At the DFT-PBEsol level, a neutral La vacancy (V$_{La}$) in orthorhombic LaAu [#63] ((001)-oriented, in-plane biaxial strain of -0.5%, supercell size 24 atoms) shows an average outward relaxation of the first-neighbor shell around the defect of 0.108 angstrom and a maximum host-atom displacement Δr$_{max}$ of 0.184 angstrom.

At the DFT-r2SCAN level, a neutral Pd vacancy in Heusler LiPd2Ge [Fm-3m] (32-atom cell) shows an average outward relaxation of the first-neighbor shell around the defect of -0.158 angstrom and a maximum host-atom displacement Δr$_{max}$ of 0.332 angstrom.

At the DFT-PBEsol level, a neutral N vacancy (V$_{N}$) in tetragonal Ta$_{4}$N$_{4}$SeS$_{3}$ [#107] (24-atom host supercell) shows an average outward relaxation of the first-neighbor shell around the defect of 0.047 angstrom and a maximum host-atom displacement Δr$_{max}$ of 0.104 angstrom.

At the DFT-PBE level, a neutral N vacancy (V$_{N}$) (next to 3 Al and 1 Ga) in hexagonal Ga$_{2}$AlN$_{3}$ [#186] (36-atom host supercell) shows an average outward relaxation of the first-neighbor shell around the defect of -0.011 angstrom and a maximum host-atom displacement Δr$_{max}$ of 0.153 angstrom.

According to DFT-r2SCAN, a neutral Cd antisite on the Cr site (Cd$_{Cr}$) in cadmium chromium selenide spinel (28-atom host supercell) has an average outward relaxation of the first-neighbor shell around the defect of 0.184 angstrom and a maximum host-atom displacement Δr$_{max}$ of 0.231 angstrom.

According to PBE+D3(BJ), a neutral S-on-Mo antisite in MoVS3Te [P3m1] (24-atom cell) has an average outward relaxation of the first-neighbor shell around the defect of 0.115 angstrom and a maximum host-atom displacement Δr$_{max}$ of 0.115 angstrom.

At the DFT-PBEsol level, a neutral Nb vacancy (V$_{Nb}$) in trigonal TaNbC [#156] (27-atom host supercell) shows an average outward relaxation of the first-neighbor shell around the defect of 0.059 angstrom and a maximum host-atom displacement Δr$_{max}$ of 0.059 angstrom.

According to DFT-PBEsol, a neutral Be vacancy (V$_{Be}$) in FeSi-type AuBe (32-atom host supercell) has an average outward relaxation of the first-neighbor shell around the defect of -0.012 angstrom and a maximum host-atom displacement Δr$_{max}$ of 0.047 angstrom.

At the DFT-PBEsol level, a neutral Sn vacancy (V$_{Sn}$) in trigonal SnSi$_{7}$ [#156] (32-atom host supercell) shows an average outward relaxation of the first-neighbor shell around the defect of -0.587 angstrom and a maximum host-atom displacement Δr$_{max}$ of 0.727 angstrom.

At the DFT-PBE level, a neutral Sc vacancy (V$_{Sc}$) in hexagonal ScAgO$_{2}$ [#194] (32-atom host supercell) shows an average outward relaxation of the first-neighbor shell around the defect of 0.201 angstrom and a maximum host-atom displacement Δr$_{max}$ of 0.202 angstrom.

According to DFT-PBE, a neutral Ga vacancy (V$_{Ga}$) in spinel zinc gallate (28-atom host supercell) has an average outward relaxation of the first-neighbor shell around the defect of 0.184 angstrom and a maximum host-atom displacement Δr$_{max}$ of 0.202 angstrom.

According to DFT-PBEsol, a neutral Te vacancy (V$_{Te}$) (site 4 of 5) in monoclinic Hg$_{4}$ZnTe$_{5}$ [#8] (30-atom host supercell) has an average outward relaxation of the first-neighbor shell around the defect of -0.041 angstrom and a maximum host-atom displacement Δr$_{max}$ of 2.436 angstrom.

According to DFT-PBEsol, a neutral Mg vacancy (V$_{Mg}$) (next to 4 Te) in orthorhombic CdMg$_{3}$SeTe$_{3}$ [#25] (32-atom host supercell) has an average outward relaxation of the first-neighbor shell around the defect of -0.317 angstrom and a maximum host-atom displacement Δr$_{max}$ of 0.359 angstrom.

According to DFT-PBE, a neutral Ge-on-Si antisite (site 2 of 5) in Si5GeN8 [Pm] (42-atom cell) has an average outward relaxation of the first-neighbor shell around the defect of 0.086 angstrom and a maximum host-atom displacement Δr$_{max}$ of 0.098 angstrom.

According to DFT-PBE, a neutral Si vacancy (V$_{Si}$) (site 1 of 2) in tetragonal ScSi$_{2}$TaO$_{8}$ [#119] (36-atom host supercell) has an average outward relaxation of the first-neighbor shell around the defect of -0.281 angstrom and a maximum host-atom displacement Δr$_{max}$ of 0.612 angstrom.

At the DFT-PBE level, a neutral Zn monovacancy (next to 1 S and 3 Te) in Zn3SSeTe [P3m1, trigonal] (24 atoms/cell) shows an average outward relaxation of the first-neighbor shell around the defect of -0.183 angstrom and a maximum host-atom displacement Δr$_{max}$ of 0.228 angstrom.

According to DFT-PBEsol, a neutral Ga vacancy (V$_{Ga}$) in spinel cadmium gallate (28-atom host supercell) has an average outward relaxation of the first-neighbor shell around the defect of 0.242 angstrom and a maximum host-atom displacement Δr$_{max}$ of 0.280 angstrom.

At the DFT-PBE level, a neutral O vacancy (V$_{O}$) (site 8 of 8) in orthorhombic Hf$_{2}$ZrTiO$_{8}$ [#25] (24-atom host supercell) shows an average outward relaxation of the first-neighbor shell around the defect of 0.011 angstrom and a maximum host-atom displacement Δr$_{max}$ of 0.051 angstrom.

At the DFT-PBEsol level, a neutral Cu vacancy (V$_{Cu}$) (next to 8 Cu and 4 P) in tetragonal Cu$_{6}$PAs [#123] (32-atom host supercell) shows an average outward relaxation of the first-neighbor shell around the defect of -0.055 angstrom and a maximum host-atom displacement Δr$_{max}$ of 0.100 angstrom.

According to rev-vdW-DF2, a neutral Sb vacancy (V$_{Sb}$) (site 3 of 3) in monoclinic BiSb$_{3}$Se$_{3}$Te$_{3}$ [#8] (30-atom host supercell) has an average outward relaxation of the first-neighbor shell around the defect of 0.117 angstrom and a maximum host-atom displacement Δr$_{max}$ of 0.214 angstrom.

At the DFT-PBE level, a neutral As antisite on the P site (As$_{P}$) (site 1 of 2) in monoclinic Ga$_{2}$Al$_{5}$P$_{2}$As$_{5}$ [#8] (42-atom host supercell) shows an average outward relaxation of the first-neighbor shell around the defect of 0.066 angstrom and a maximum host-atom displacement Δr$_{max}$ of 0.067 angstrom.

According to DFT-PBEsol, a neutral N vacancy (V$_{N}$) (site 3 of 3) in monoclinic Hf$_{2}$Zr$_{3}$N$_{5}$ [#12] (30-atom host supercell) has an average outward relaxation of the first-neighbor shell around the defect of 0.054 angstrom and a maximum host-atom displacement Δr$_{max}$ of 0.063 angstrom.

According to DFT-PBEsol, a neutral Te vacancy (site 4 of 5) in SnGeSb2Te5 [Cm] (36-atom cell) has an average outward relaxation of the first-neighbor shell around the defect of -0.087 angstrom and a maximum host-atom displacement Δr$_{max}$ of 0.471 angstrom.

At the DFT-PBE level, a neutral Ba vacancy in BaZrO3 [I4/mcm] (30-atom cell) shows an average outward relaxation of the first-neighbor shell around the defect of 0.072 angstrom and a maximum host-atom displacement Δr$_{max}$ of 0.168 angstrom.

At the DFT-PBE level, a neutral Ga vacancy in LiGaSe2 [R3m] (28-atom cell) shows an average outward relaxation of the first-neighbor shell around the defect of -0.309 angstrom and a maximum host-atom displacement Δr$_{max}$ of 1.386 angstrom.

According to PBE+D3(BJ), a neutral S antisite on the Mo site (S$_{Mo}$) in hexagonal ZrMoS$_{4}$ [#187] (24-atom host supercell) has an average outward relaxation of the first-neighbor shell around the defect of 0.080 angstrom and a maximum host-atom displacement Δr$_{max}$ of 0.143 angstrom.

At the DFT-PBE level, a neutral Ta antisite on the Li site (Ta$_{Li}$) in orthorhombic lithium tantalate [#63] (30-atom host supercell) shows an average outward relaxation of the first-neighbor shell around the defect of -0.033 angstrom and a maximum host-atom displacement Δr$_{max}$ of 0.240 angstrom.

According to PBE+D3(BJ), a neutral S antisite on the Pt site (S$_{Pt}$) (next to 2 S and 4 Se) in monoclinic TiPt$_{3}$SSe$_{7}$ [#6] (24-atom host supercell) has an average outward relaxation of the first-neighbor shell around the defect of 0.062 angstrom and a maximum host-atom displacement Δr$_{max}$ of 0.086 angstrom.

At the DFT-PBE level, a neutral Ag vacancy in AgNO3 [R3c] (40-atom cell) shows an average outward relaxation of the first-neighbor shell around the defect of 0.118 angstrom and a maximum host-atom displacement Δr$_{max}$ of 0.259 angstrom.

According to DFT-r2SCAN, a neutral Zn vacancy (V$_{Zn}$) (site 1 of 3) in trigonal MgZnO$_{2}$ [#156] (48-atom host supercell) has an average outward relaxation of the first-neighbor shell around the defect of 0.087 angstrom and a maximum host-atom displacement Δr$_{max}$ of 0.103 angstrom.

At the PBE+D3(BJ) level, a neutral Se vacancy (V$_{Se}$) (next to 3 Hf) in trigonal HfSn$_{2}$S$_{4}$Se$_{2}$ [#156] (36-atom host supercell) shows an average outward relaxation of the first-neighbor shell around the defect of 0.065 angstrom and a maximum host-atom displacement Δr$_{max}$ of 0.066 angstrom.

At the DFT-PBEsol level, a neutral N vacancy (V$_{N}$) (next to 6 Ti) in trigonal ZrTi$_{2}$N$_{3}$ [#164] (24-atom host supercell) shows an average outward relaxation of the first-neighbor shell around the defect of 0.073 angstrom and a maximum host-atom displacement Δr$_{max}$ of 0.073 angstrom.